Calculated properties

9R Li (space group R-3m), +2.25% shear strain between [11-20] and [0001]
functional: r2SCAN+D4
DOS near EF (about ±0.2 eV): 0.457 states/eV per atom
mean carrier speed at the Fermi energy: 8.521 10⁵ m/s
energy difference ΔE with respect to the unstrained lattice: 0.219 meV atom⁻¹
tangential stress: 0.127 GPa

A15 V3Au (space group Pm-3n)
functional: DFT-PBEsol
DOS near EF (about ±0.2 eV): 1.760 states/eV per atom

HfWVC3 (space group P3m1)
functional: DFT-PBEsol
DOS near EF (about ±0.2 eV): 0.457 states/eV per atom
G_Hill: 195.9 GPa
isotropic Young's modulus in the Voigt–Reuss–Hill (VRH) scheme: 486.4 GPa
elastic modulus C11: 555.1 GPa
elastic modulus C12: 147.8 GPa
elastic modulus C13: 226.2 GPa

Heusler AlPd2Sc (space group Fm-3m)
functional: DFT-r2SCAN
DOS near EF (about ±0.2 eV): 0.443 states/eV per atom
mean carrier speed at the Fermi energy: 6.751 10⁵ m/s

hexagonal close-packed osmium, +2.25% shear deformation between [0001] and [1-100]
functional: DFT-PBEsol
DOS near EF (about ±0.2 eV): 0.591 states/eV per atom
mean carrier speed at the Fermi energy: 7.978 10⁵ m/s
unscreened plasma energy averaged over polarisation directions: 8.583 eV
ρ × λ (directional average): 5.474 10⁻¹⁶ Ω m²
energy difference ΔE with respect to the unstrained lattice: 5.980 meV atom⁻¹
tangential stress: 6.128 GPa

intermetallic TiNbMoAl (space group F-43m), using the TiNbMoRu cell parameters
functional: revPBE
remark: doubtful
DOS near EF (about ±0.2 eV): 0.341 states/eV per atom

CsCl-type cobalt monoaluminide
functional: DFT-r2SCAN
DOS near EF (about ±0.2 eV): 0.344 states/eV per atom
unscreened plasma energy averaged over polarisation directions: 3.815 eV
ρ × λ (directional average): 19.51 10⁻¹⁶ Ω m²

rock-salt ScS (space group Fm-3m), +2.25% uniaxial strain along [110], other dimensions held
functional: DFT-PBE
DOS near EF (about ±0.2 eV): 0.560 states/eV per atom
mean carrier speed at the Fermi energy: 6.864 10⁵ m/s
unscreened plasma energy averaged over polarisation directions: 6.357 eV
ρ × λ (directional average): 8.862 10⁻¹⁶ Ω m²
energy difference ΔE with respect to the unstrained lattice: 4.448 meV atom⁻¹
axial stress under uniaxial loading (tensile positive): 3.612 GPa

TiWTaC (space group P-6m2)
functional: LAK
DOS near EF (about ±0.2 eV): 0.739 states/eV per atom

Ag (metallic silver) (space group Fm-3m), +1.5% shear deformation between [001] and [110]
functional: DFT-PBEsol
remark: doubtful
DOS near EF (about ±0.2 eV): 0.263 states/eV per atom
energy difference ΔE with respect to the unstrained lattice: 0.147 meV atom⁻¹

Be (space group P63/mmc), +0.75% biaxial strain in the (10-10) plane
functional: DFT-PBE
DOS near EF (about ±0.2 eV): 0.060 states/eV per atom
unscreened plasma energy averaged over polarisation directions: 5.553 eV
ρ × λ (directional average): 20.04 10⁻¹⁶ Ω m²
energy difference ΔE with respect to the unstrained lattice: 0.856 meV atom⁻¹
mean biaxial stress (tension positive): 2.421 GPa

fluorite-type In2Au, +1% equibiaxial strain in (111)
functional: RPBE
DOS near EF (about ±0.2 eV): 0.368 states/eV per atom
mean carrier speed at the Fermi energy: 11.50 10⁵ m/s
mean biaxial stress (tension positive): 0.729 GPa